First-principles data

[r²SCAN] Zr₂CoIr (space group Amm2): Zr 4d electron count per atom (filled states) = 3.0, EF-referenced center of mass of the occupied Zr 4d partial DOS = -2.45 eV, Co 3d electron count per atom (filled states) = 7.9, EF-referenced center of mass of the occupied Co 3d partial DOS = -1.76 eV, Ir 5d electron count per atom (filled states) = 8.0, EF-referenced center of mass of the occupied Ir 5d partial DOS = -3.23 eV
[r²SCAN] BiP₂O₇ (space group P2₁): O 2p electron count per atom (filled states) = 5.0, EF-referenced center of mass of the occupied O 2p partial DOS = -3.57 eV
[r²SCAN] K5AmO6 (space group C2/m): O 2p electron count per atom (filled states) = 4.8, O 2p-band center vs. VBM (occupied states) = -2.23 eV
[r²SCAN+U+rVV10] CdMnGeCl₆ (space group P4₂nm): Ge 4p electron count per atom (filled states) = 1.5, Cl 3p electron count per atom (filled states) = 5.6, Cl 3p-band center vs. VBM (occupied states) = -2.60 eV
[r²SCAN] TaCoIrZn (space group F-43m): Zn 3d electron count per atom (filled states) = 9.9, EF-referenced center of mass of the occupied Zn 3d partial DOS = -7.41 eV
[r²SCAN] Zr8C3Sb2N3 (space group P-3m1): Zr 4d electron count per atom (filled states) = 2.8, EF-referenced center of mass of the occupied Zr 4d partial DOS = -3.45 eV, C 2p electron count per atom (filled states) = 3.3, EF-referenced center of mass of the occupied C 2p partial DOS = -3.24 eV, Sb 5s electron count per atom (filled states) = 1.6, EF-referenced center of mass of the occupied Sb 5s partial DOS = -10.21 eV
[r²SCAN] Ba₂CuReO₆ (space group R-3m): Ba 5p electron count per atom (filled states) = 5.9, Ba 5p-band center vs. VBM (occupied states) = -12.42 eV, Cu 3d electron count per atom (filled states) = 9.6, Cu 3d-band center vs. VBM (occupied states) = -1.21 eV, Re 5d electron count per atom (filled states) = 3.9, Re 5d-band center vs. VBM (occupied states) = -6.37 eV
[r²SCAN] MgAg4Al2 (space group R-3m): Ag 4d electron count per atom (filled states) = 9.8, EF-referenced center of mass of the occupied Ag 4d partial DOS = -5.53 eV, Al 3p electron count per atom (filled states) = 2.9, EF-referenced center of mass of the occupied Al 3p partial DOS = -3.19 eV
[r²SCAN] Sc12Cu6Ga (space group Im-3): Ga 4p electron count per atom (filled states) = 3.1, EF-referenced center of mass of the occupied Ga 4p partial DOS = -2.04 eV
[r²SCAN+rVV10] Ga2SbTe4Cl7 (space group P21/c): Ga 4s electron count per atom (filled states) = 0.9, Ga 4s-band center vs. VBM (occupied states) = -9.40 eV, Ga 4p electron count per atom (filled states) = 1.5, Sb 5s electron count per atom (filled states) = 1.9, Sb 5s-band center vs. VBM (occupied states) = -8.62 eV, Sb 5p electron count per atom (filled states) = 2.8
[r²SCAN+U] Sr₃CrTa₂O₉ (space group P-3m1): Cr 3d electron count per atom (filled states) = 4.2, EF-referenced center of mass of the occupied Cr 3d partial DOS = -4.88 eV, Ta 5d electron count per atom (filled states) = 2.6, EF-referenced center of mass of the occupied Ta 5d partial DOS = -7.26 eV, O 2p electron count per atom (filled states) = 5.1, EF-referenced center of mass of the occupied O 2p partial DOS = -6.41 eV
[r²SCAN] LaAgAuSi₂ (space group I-4m2): La 5d electron count per atom (filled states) = 2.3, EF-referenced center of mass of the occupied La 5d partial DOS = -2.81 eV, La 4f electron count per atom (filled states) = 0.2, EF-referenced center of mass of the occupied La 4f partial DOS = -2.02 eV, Ag 4d electron count per atom (filled states) = 9.7, EF-referenced center of mass of the occupied Ag 4d partial DOS = -5.58 eV
[r²SCAN+rVV10] C₁₆H₁₆S₈ (space group P2₁/c): C 2p electron count per atom (filled states) = 3.2, H 1s electron count per atom (filled states) = 0.7, H 1s-band center vs. VBM (occupied states) = -5.92 eV, S 3p electron count per atom (filled states) = 4.0, S 3p-band center vs. VBM (occupied states) = -3.71 eV
[r²SCAN] Mg13Pt2 (space group P-1): Pt 5d electron count per atom (filled states) = 9.5, EF-referenced center of mass of the occupied Pt 5d partial DOS = -3.59 eV
[r²SCAN] Th2Co2Au (space group Cmmm): Th 6d electron count per atom (filled states) = 3.0, EF-referenced center of mass of the occupied Th 6d partial DOS = -2.56 eV, Th 5f electron count per atom (filled states) = 0.6, EF-referenced center of mass of the occupied Th 5f partial DOS = -1.63 eV, Co 3d electron count per atom (filled states) = 7.9, EF-referenced center of mass of the occupied Co 3d partial DOS = -1.64 eV
[r²SCAN] Pd₅TeSe₈ (space group Cm): Pd 4d electron count per atom (filled states) = 8.9, EF-referenced center of mass of the occupied Pd 4d partial DOS = -3.64 eV, Te 5s electron count per atom (filled states) = 1.9, EF-referenced center of mass of the occupied Te 5s partial DOS = -11.01 eV, Te 5p electron count per atom (filled states) = 3.9, EF-referenced center of mass of the occupied Te 5p partial DOS = -2.53 eV
[r²SCAN] Sc₆PdSb₂ (space group P-62m): Sb 5p electron count per atom (filled states) = 4.0, EF-referenced center of mass of the occupied Sb 5p partial DOS = -3.45 eV
[r²SCAN] Rh₄CuGa₃ (space group Pmmm): Ga 4p electron count per atom (filled states) = 2.1, EF-referenced center of mass of the occupied Ga 4p partial DOS = -4.35 eV
[r²SCAN] Y₂Ni₂B₂CN (space group P4mm): C 2p electron count per atom (filled states) = 3.2, EF-referenced center of mass of the occupied C 2p partial DOS = -3.05 eV, N 2p electron count per atom (filled states) = 4.1, EF-referenced center of mass of the occupied N 2p partial DOS = -4.80 eV
[r²SCAN] Ca₇RuN₆ (space group Pbcn): Ru 4d electron count per atom (filled states) = 6.3, Ru 4d-band center vs. VBM (occupied states) = -4.23 eV, N 2p electron count per atom (filled states) = 4.6, N 2p-band center vs. VBM (occupied states) = -3.15 eV
[r²SCAN+rVV10] SrCaSb₂As₂ (space group Pm): As 4p electron count per atom (filled states) = 3.9, EF-referenced center of mass of the occupied As 4p partial DOS = -3.04 eV
[r²SCAN] Y2Pt3Al4Ge (space group P-4m2): Ge 4s electron count per atom (filled states) = 1.3, EF-referenced center of mass of the occupied Ge 4s partial DOS = -9.09 eV, Ge 4p electron count per atom (filled states) = 2.9, EF-referenced center of mass of the occupied Ge 4p partial DOS = -4.03 eV
[r²SCAN] Ba3Rh4Ge4 (space group I-43m): Ge 4p electron count per atom (filled states) = 3.1, EF-referenced center of mass of the occupied Ge 4p partial DOS = -2.66 eV
[r²SCAN] Ag₄SF (space group P-1): Ag 4d electron count per atom (filled states) = 9.8, Ag 4d-band center vs. VBM (occupied states) = -4.24 eV, S 3p electron count per atom (filled states) = 4.9, S 3p-band center vs. VBM (occupied states) = -3.68 eV, F 2p electron count per atom (filled states) = 5.7, F 2p-band center vs. VBM (occupied states) = -5.04 eV
[r²SCAN] ZrCoIrGa (space group F-43m): Ga 4s electron count per atom (filled states) = 1.2, EF-referenced center of mass of the occupied Ga 4s partial DOS = -7.54 eV, Ga 4p electron count per atom (filled states) = 2.5, EF-referenced center of mass of the occupied Ga 4p partial DOS = -3.67 eV
[r²SCAN] NbFe₄Al (space group F-43m): Nb 4d electron count per atom (filled states) = 4.4, EF-referenced center of mass of the occupied Nb 4d partial DOS = -2.72 eV, Fe 3d electron count per atom (filled states) = 6.8, EF-referenced center of mass of the occupied Fe 3d partial DOS = -2.58 eV, Al 3p electron count per atom (filled states) = 2.6, EF-referenced center of mass of the occupied Al 3p partial DOS = -3.62 eV
[r²SCAN+rVV10] C4H6CdO2S4 (space group C2/c): O 2p electron count per atom (filled states) = 4.0, O 2p-band center vs. VBM (occupied states) = -5.58 eV, S 3p electron count per atom (filled states) = 4.4, S 3p-band center vs. VBM (occupied states) = -2.33 eV
[r²SCAN+rVV10] FrK₃S₂ (space group Pmc2₁): K 3p electron count per atom (filled states) = 6.0, K 3p-band center vs. VBM (occupied states) = -13.52 eV, S 3p electron count per atom (filled states) = 5.4, S 3p-band center vs. VBM (occupied states) = -0.49 eV
[r²SCAN] Ta3Nb4Au (space group Pmmm): Ta 5d electron count per atom (filled states) = 4.0, EF-referenced center of mass of the occupied Ta 5d partial DOS = -1.76 eV, Nb 4d electron count per atom (filled states) = 4.3, EF-referenced center of mass of the occupied Nb 4d partial DOS = -1.89 eV, Au 5d electron count per atom (filled states) = 9.4, EF-referenced center of mass of the occupied Au 5d partial DOS = -5.58 eV
[r²SCAN] Sr₂MnPt₃Sb₄ (space group P-4m2): Sb 5p electron count per atom (filled states) = 3.8, EF-referenced center of mass of the occupied Sb 5p partial DOS = -3.67 eV
[r²SCAN+rVV10] Ag₂Br₄Cl (space group C2/m): Ag 4d electron count per atom (filled states) = 9.8, EF-referenced center of mass of the occupied Ag 4d partial DOS = -2.83 eV, Br 4p electron count per atom (filled states) = 5.2, EF-referenced center of mass of the occupied Br 4p partial DOS = -2.45 eV, Cl 3p electron count per atom (filled states) = 5.4, EF-referenced center of mass of the occupied Cl 3p partial DOS = -3.08 eV
[r²SCAN+rVV10] Na₂CuSb₂ (space group C2/m): Cu 3d electron count per atom (filled states) = 9.8, EF-referenced center of mass of the occupied Cu 3d partial DOS = -2.89 eV, Sb 5s electron count per atom (filled states) = 1.7, EF-referenced center of mass of the occupied Sb 5s partial DOS = -9.23 eV, Sb 5p electron count per atom (filled states) = 4.0, EF-referenced center of mass of the occupied Sb 5p partial DOS = -2.46 eV